C₂N₂S (space group Pmn2₁) by r²SCAN+D4 => density 1.41 g/cm³
CaO₆Sr₂Te (space group I4/m) by r2SCAN => density 5.24 g/cm³, cohesive energy 5.10 eV/atom
6H-AlCaSi by r2SCAN => density 2.36 g/cm³, energy above competing phases -2 meV/atom, cohesive energy 3.89 eV/atom, states at Fermi level 0.32 per eV per atom
Rb2Li4O3 (space group C2/m) by r²SCAN+rVV10 => density 3.03 g/cm³, cohesive energy 3.46 eV/atom
Cs3Pd6Se8 (space group Amm2) by PBEsol => density 5.51 g/cm³, states at Fermi level 0.44 per eV per atom
platinum chromium oxide PtCrO₄ (space group Cmmm) by r²SCAN+U => density 8.39 g/cm³, energy above competing phases 5 meV/atom, states at Fermi level 0.36 per eV per atom
mercury iron oxide HgFeO₃ (space group R3̄c) by r2SCAN => density 9.31 g/cm³, energy above competing phases 108 meV/atom, cohesive energy 3.63 eV/atom, states at Fermi level 0.11 per eV per atom
Rb3NaAu4 (space group I-4m2) by r2SCAN => density 6.52 g/cm³, energy above competing phases 108 meV/atom, cohesive energy 2.35 eV/atom
manganese osmium arsenide MnOsAs (space group P6̄2m) by r2SCAN => density 11.83 g/cm³, energy above competing phases 207 meV/atom, cohesive energy 4.83 eV/atom, states at Fermi level 0.29 per eV per atom
Na2ICl3 (space group R-3m) by r2SCAN => density 2.76 g/cm³, energy above competing phases 29 meV/atom, cohesive energy 2.65 eV/atom
intermetallic MoAl₄ (space group Cm) by r2SCAN => density 4.28 g/cm³, energy above competing phases 44 meV/atom, cohesive energy 4.26 eV/atom, states at Fermi level 0.37 per eV per atom [measured: density 4.287 g/cm³ (X-ray)]
barium chromium tungsten oxide Ba₂CrWO₆ (space group Fm3̄m) by r2SCAN => density 7.87 g/cm³, cohesive energy 6.04 eV/atom, states at Fermi level 0.174 per eV per atom